{"compound": "AlGa3P4", "space_group": "P-43m", "system": "-2.4% biaxial strain in the (001) plane", "method": "DFT-PBEsol", "calculated density [g/cm³]": 3.804, "average nearest-neighbor distance [angstrom]": 2.337, "d_min(P–first shell) [angstrom]": 2.336, "maximum first-shell P–neighbour separation r_max [angstrom]": 2.341, "strain perpendicular to the (001) plane [%]": 2.185}
{"compound": "Li2TaVO6", "space_group": "R3", "method": "DFT-PBE", "calculated density [g/cm³]": 5.236, "average nearest-neighbor distance [angstrom]": 1.874, "a-axis length [angstrom]": 5.106, "unit cell dimension c [angstrom]": 14.40, "average V-site bond length (6 nearest neighbors) [angstrom]": 1.932}
{"compound": "Co₂Ru", "space_group": "P3̄m1", "method": "DFT-PBEsol", "remark": "not the ground state", "calculated density [g/cm³]": 10.55, "average nearest-neighbor distance [angstrom]": 2.470, "a-axis length [angstrom]": 2.554, "unit cell dimension c [angstrom]": 6.102, "average Ru-site bond length (12 nearest neighbors) [angstrom]": 2.554}
{"compound": "dimagnesium silicate", "space_group": "P3̄m1", "method": "DFT-PBE", "calculated density [g/cm³]": 3.084, "average nearest-neighbor distance [angstrom]": 1.738, "a-axis length [angstrom]": 5.385, "unit cell dimension c [angstrom]": 6.031, "shortest Mg nearest-neighbor distance [angstrom]": 1.850, "experiment": "Mg2SiO4 (orthorhombic, Pnma): density 3.21 g/cm³ (298 K)"}
{"compound": "Ca3HgO4", "space_group": "P4/mmm", "method": "DFT-PBEsol", "calculated density [g/cm³]": 5.832, "average nearest-neighbor distance [angstrom]": 2.354, "a-axis length [angstrom]": 3.389, "unit cell dimension c [angstrom]": 9.541, "average Hg-site bond length (6 nearest neighbors) [angstrom]": 2.412}
{"compound": "HfSi₅C₆", "space_group": "P3m1", "method": "DFT-PBEsol", "calculated density [g/cm³]": 4.831, "average nearest-neighbor distance [angstrom]": 1.908, "a-axis length [angstrom]": 3.149, "unit cell dimension c [angstrom]": 15.64, "average Hf-site bond length (4 nearest neighbors) [angstrom]": 2.093}
{"compound": "antifluorite dimagnesium stannide", "method": "DFT-PBE", "calculated density [g/cm³]": 3.531, "average nearest-neighbor distance [angstrom]": 2.945, "a-axis length [angstrom]": 6.802, "average Sn-site bond length (8 nearest neighbors) [angstrom]": 2.945, "experiment": "density 3.66 g/cm³ (300 K), a = 6.763 Å (fluorite type)"}
{"compound": "MoIr₆Si₆", "space_group": "P6/mmm", "method": "DFT-PBE", "calculated density [g/cm³]": 12.27, "average nearest-neighbor distance [angstrom]": 2.474, "a-axis length [angstrom]": 5.390, "unit cell dimension c [angstrom]": 7.622, "average Ir-site bond length (10 nearest neighbors) [angstrom]": 2.617}
{"compound": "ruthenium monosilicide", "space_group": "F4̄3m", "method": "DFT-PBE", "calculated density [g/cm³]": 5.713, "average nearest-neighbor distance [angstrom]": 2.302, "a-axis length [angstrom]": 5.315, "shortest Ru nearest-neighbor distance [angstrom]": 2.302, "experiment": "RuSi (cubic): density 8.246 g/cm³"}
{"compound": "ordered Ga₀.₅Al₀.₅P", "space_group": "Cm", "system": "Cm configuration, 50% heteroatomic pairs", "method": "DFT (r2SCAN)", "calculated density [g/cm³]": 3.233, "average nearest-neighbor distance [angstrom]": 2.361, "a-axis length [angstrom]": 14.33, "b [angstrom]": 3.853, "unit cell dimension c [angstrom]": 9.204, "angle between the a and c axes of the conventional cell [deg]": 105.8}
{"compound": "Cd₄PtRh", "space_group": "I4/mmm", "method": "DFT-PBEsol", "calculated density [g/cm³]": 10.03, "average nearest-neighbor distance [angstrom]": 2.723, "a-axis length [angstrom]": 6.469, "unit cell dimension c [angstrom]": 5.912, "average Pt-site bond length (10 nearest neighbors) [angstrom]": 2.770}
{"compound": "iron platinum", "space_group": "Pm3̄m", "method": "DFT-PBEsol", "remark": "not the ground state", "calculated density [g/cm³]": 15.13, "average nearest-neighbor distance [angstrom]": 2.615, "a-axis length [angstrom]": 3.020, "average Fe-site bond length (8 nearest neighbors) [angstrom]": 2.615, "experiment": "FePt (tetraferroplatinum, P4/mmm): density 15.07 g/cm³"}